{"formula": "In3GaTe2S2", "sg": "P3m1", "xc": "PBE0@PBE", "calculated band gap [eV]": 1.7}
{"formula": "H₂InFeSe₄", "sg": "Pm", "xc": "PBE+U", "density of states within about 0.4 eV of the Fermi level [states/eV per atom]": 0.307}
{"formula": "cotunnite HfO₂", "case": "+2% biaxial strain in the (010) plane, other dimensions held", "expt.": "unstrained HfO2 (monoclinic, P21/c): band gap = 5.7 eV", "xc": "LDA", "calculated band gap [eV]": 3.0}
{"formula": "MnCo₂", "sg": "P3̄m1", "xc": "PET-OMat-S (machine-learned potential)", "volume [Å³ per atom]": 10}